At the PET-OMAD-S (machine-learned potential) level, SnPbSi₂Ge₄ (Fmm2, orthorhombic) shows a B0 of 57 GPa.
According to HSE06, Si₂GeO₆ (C222, orthorhombic) (remark: doubtful: it includes the strain energy of another functional's geometry) has a SiO₂–GeO₂ mixing energy (P6222 endmembers as reference) of 3.400 meV atom⁻¹.
According to r2SCAN+rVV10, NiCu₂Al₄ (R3m, rhombohedral) has a DOS within ~0.2 eV of EF of 0.418 states/eV per atom.
At the PBE level, Hᵢ× in ordered HgTe₀.₅Se₀.₅ (P4̄m2, tetragonal) (32-atom cell) shows a largest host-atom relaxation distance of 0.794 Å.
According to PBE+D3, In(Al)× (next to 3 N and 1 P) in ordered In₁.₅Al₁.₅N₂P (P3m1, trigonal) (36-atom cell, from the pure elements) has a defect formation enthalpy ΔHf of 0.85 eV.
According to r2SCAN, a 2D slab of ε-MoO₃ (2 layers) has an effective mass of electrons of 0.68 m₀.
According to PBEsol, v(I)× in Mg₂AsI (P3m1, trigonal) (under -0.75% of biaxial strain in the (0001) plane (on the ordered crystal's own axes), 36-atom cell, from the pure elements) has a defect formation enthalpy ΔHf of 3.37 eV.
At the LAK level, Nb substituting for Ta (site 2 of 3) in HfTa2C3 (P2/m) (25% Nb) shows a DOS within ~0.4 eV of EF of 0.263 states/eV per atom.
At the r2SCAN level, a (101̄0) slab of w-InN (12.3 Å film) (remark: doubtful: it includes the strain energy of another functional's geometry) shows a surface energy per unit area of 1.46 J/m².
At the PBEsol level, the (11-20) surface of Ga2NP (P3m1) (5.3 Å film) shows a surface energy per unit area of 0.68 J/m².
According to r2SCAN, Ga(Cd) in Ni₂CdO₄ (I4₁/a, tetragonal) (1 in 4) has a DOS within ~0.4 eV of EF of 0.298 states/eV per atom, a spin polarization near the Fermi level of 99.86 %, a total spin moment ms of the cell of 9 μB and a maximum atom-resolved spin moment of 1.046 μB.
At the WC level, a (101̄0) slab of NiAs-type SnCu (14.1 Å film) shows a DOS within ~0.2 eV of EF of 0.412 states/eV per atom.
At the PBE level, a 2D slab of MoCrO₅S (Pm, monoclinic) (2 layers) (remark: doubtful) shows an electron affinity of 7.32 eV.
At the PBE level, a (100) slab of Sr₂InSbN₄ (C2/m, monoclinic) (5.8 Å film) shows an average nearest-neighbor distance ⟨dNN⟩ of 2.292 Å, an extent of the slab's atomic coordinates along the surface normal of 5.070 Å and a separation of the closest pair of atoms of 2.151 Å.
At the PBE level, the (100) surface of AgCuAl2 (Imm2) (5.8 Å film) shows a vacuum work function of 4.09 eV.
According to PBE, ordered Hg₀.₅Zn₀.₅Se₀.₅Te₀.₅ (R3m, rhombohedral) has a formation energy of -0.34 eV per atom.
At the PET-OMat-S (machine-learned potential) level, a (010) slab of TiMo (Cmmm, orthorhombic) (14.0 Å film) shows a surface energy per unit area of 1.95 J/m².
According to PBEsol, TiTa₂NbC₄ (P2/m, monoclinic) has a lattice constant a of 5.398 Å, a b lattice parameter of 3.121 Å and a cell parameter along the c axis of 5.404 Å.
At the PBEsol level, MnCoGe₂ (P6/mmm, hexagonal) shows a lattice constant a of 4.961 Å, a cell parameter along the c axis of 7.821 Å, a ρ of 7.743 g/cm3, an average nearest-neighbor distance ⟨dNN⟩ of 2.420 Å and an average distance from Co to its 10 nearest neighbors of 2.442 Å.
According to LDA, α-TiCl₃ has a DOS within ~0.4 eV of EF of 0.634 states/eV per atom, a spin polarization near the Fermi level of 84.37 % and a maximum atom-resolved spin moment of 1.018 μB.
At the PBE+D3(BJ) level, Nb(Sn) (next to 6 Se) in ordered SnS₀.₅Se₁.₅ (P3̄m1, trigonal) (8.33% Nb) (remark: doubtful) shows a total spin moment ms of the cell of 0.247 μB and a maximum atom-resolved spin moment of 0.075 μB.
At the PET-OMAD-S (machine-learned potential) level, a (100) slab of Li₂Ag₅ (C2/m, monoclinic) (14.6 Å film) shows a surface energy per unit area of 0.98 J/m².
At the PBEsol level, a (112̄0) slab of ordered In₀.₄Ga₀.₂Al₀.₄P (R3m, rhombohedral) (4.0 Å film) shows an average nearest-neighbor distance ⟨dNN⟩ of 2.337 Å, an extent of the slab's atomic coordinates along the surface normal of 2.671 Å and a separation of the closest pair of atoms of 2.289 Å.
According to PBE, a (100) slab of CaMnSi (P4/nmm, tetragonal) (7.9 Å film) has a surface energy per unit area of 1.16 J/m².